Calculated properties

| Crystal | System | Functional | Remark | Polarization P from ionic displacements and formal charges [μC/cm2] |
|---|---|---|---|---|
| rutile-structured TiO2 with 1 bismuth substituted for titanium and 1 interstitially incorporated hydrogen per 8 formula units | most stable ordering identified (P1), optimized at zero stress, undistorted rutile axes labeled so that a ≤ b | PBEsol | not checked against measurements; the cell is polar, so this may be a frozen ferroelectric's response; undoped rutile TiO2 comes out much too soft; includes local shifts around the defects | 18.6 |
| coherent rutile TiO2/HfO2 multilayer with periodic (100) stacking | 1 and 1 cation planes in turn, stress-free, space group Cmm2, the ideal rutile cell's axes | LDA | not checked against measurements; the cell is polar, so this may be a frozen ferroelectric's response; undoped rutile TiO2 comes out much too soft | 19.3 |
| 8-formula-unit anatase TiO2 cell containing 1 substitutional B_Ti and 1 interstitial H_i | minimum-energy configuration among those examined, symmetry P1, at zero applied stress, ideal anatase axes ordered a ≤ b | r2SCAN+rVV10 | not checked against measurements; the cell is polar, so this may be a frozen ferroelectric's response; includes local shifts around the defects | 25.9 |
| TiO2 in the rutile structure with Bi on 2 of the Ti sites and 1 O site left vacant in 12 formula units | zero-stress geometry in Pm, lowest-energy atomic arrangement found, directions of the perfect rutile cell, taking a ≤ b | PBEsol | not checked against measurements; the rutile cell is partly reconstructed; the rutile cell can't hold a distortion that may lower it; functionals disagree on whether it's polar; the cell is polar, so this may be a frozen ferroelectric's response; undoped rutile TiO2 comes out much too soft; includes local shifts around the defects | 17.3 |
| perovskite SrTiO3 with 4 Ba for Sr in 8 formula units | one quasi-random cell, (001) film at -1% biaxial strain, space group P42mc, pseudocubic axes a ≤ b | PBEsol | not checked against measurements; for one orientation of the dopants; the cell is polar, so this may be a frozen ferroelectric's response; omits the quantum motion that keeps real SrTiO3 non-polar; includes local shifts around the defects | 20.6 |
| perovskite (SrTiO3)_4 containing 1 substitutional Ba at Sr positions | (001)-oriented film under 0% biaxial strain, space group Pm, pseudocubic axes with a ≤ b | r2SCAN+rVV10 | not checked against measurements; for one orientation of the dopants; the cell is polar, so this may be a frozen ferroelectric's response; omits the quantum motion that keeps real SrTiO3 non-polar; includes local shifts around the defects | 14.0 |
| rutile-type TiO2 with 1 Zr substituted for Ti per 16 formula units | stress-free, space group Fmm2, the ideal rutile cell's axes a ≤ b | PBEsol | not checked against measurements; functionals disagree on whether it's polar; the cell is polar, so this may be a frozen ferroelectric's response; undoped rutile TiO2 comes out much too soft; includes local shifts around the defects | 9.2 |
| perovskite (BaTiO3)_8 containing 4 substitutional Zr at Ti positions | Cc (No. 9), one stress-free SQS cell, pseudocubic setting with a ≤ b ≤ c | PBEsol | not checked against measurements; the cell is polar, so this may be a frozen ferroelectric's response; includes local shifts around the defects | 13.1 |